Simulation summary

* La$_5$P$_4$Te (#71): r2SCAN+rVV10 nearest neighbours (La–P) 2.93 Å, nearest neighbours (La–Te) 3.08 Å
* Pt$_5$NiFe$_4$ (#123): DFT-r2SCAN nearest neighbours (Ni–Pt) 2.64 Å, nearest neighbours (Fe–Pt) 2.67 Å
* CuAl7 (Fm-3m): DFT-r2SCAN nearest neighbours (Al–Al) 2.78 Å, nearest neighbours (Cu–Al) 2.78 Å
* Zn$_2$AgTa (#123): DFT-r2SCAN nearest neighbours (Ag–Zn) 2.76 Å, nearest neighbours (Ta–Zn) 2.81 Å
* Rb₅KCl₆ (C2/m): r2SCAN+rVV10 nearest neighbours (K–Cl) 3.17 Å, nearest neighbours (Rb–Cl) 3.24 Å
* La2FeSi2 (C2/m): DFT-r2SCAN nearest neighbours (Fe–Si) 2.40 Å, nearest neighbours (La–Si) 3.01 Å
* AuMg$_2$Ca (#63): DFT-r2SCAN nearest neighbours (Mg–Au) 2.81 Å, nearest neighbours (Ca–Au) 3.08 Å
* Zr2Pt2Bi (P4/mbm): DFT-r2SCAN nearest neighbours (Pt–Pt) 2.81 Å, nearest neighbours (Zr–Pt) 2.84 Å, nearest neighbours (Pt–Bi) 3.05 Å
* PtLiK$_3$O$_4$ (#15): DFT-r2SCAN nearest neighbours (Li–O) 1.88 Å, nearest neighbours (Pt–O) 1.89 Å, nearest neighbours (K–O) 2.62 Å
* AuPdSrSi$_2$ (#119): DFT-r2SCAN nearest neighbours (Si–Si) 2.43 Å, nearest neighbours (Au–Si) 2.54 Å, nearest neighbours (Pd–Si) 2.54 Å, nearest neighbours (Sr–Si) 3.32 Å
* SrK$_6$Cl$_8$ (#225): r2SCAN+rVV10 nearest neighbours (Sr–Cl) 2.87 Å, nearest neighbours (K–Cl) 3.12 Å
* Sn$_2$GaPd$_6$ (#189): DFT-r2SCAN nearest neighbours (Pd–Ga) 2.50 Å, nearest neighbours (Pd–Sn) 2.66 Å
* Sn$_2$AlPd$_4$Sr (#166): DFT-r2SCAN nearest neighbours (Pd–Al) 2.44 Å, nearest neighbours (Pd–Sn) 2.62 Å, nearest neighbours (Sr–Pd) 3.37 Å
* SnIn$_3$Pt$_4$Y$_2$ (#115): DFT-r2SCAN nearest neighbours (Pt–In) 2.60 Å, nearest neighbours (Pt–Sn) 2.75 Å, nearest neighbours (Y–Pt) 3.18 Å
* AlMo$_2$W (#40): DFT-r2SCAN nearest neighbours (Mo–Mo) 2.47 Å, nearest neighbours (W–Mo) 2.48 Å, nearest neighbours (Mo–Al) 2.76 Å
* C$_3$H$_{14}$N$_2$O$_{11}$S$_2$U (#2): r2SCAN+rVV10 nearest neighbours (H–O) 0.98 Å, nearest neighbours (N–H) 1.03 Å, nearest neighbours (H–C) 1.09 Å, nearest neighbours (O–S) 1.45 Å, nearest neighbours (U–O) 1.77 Å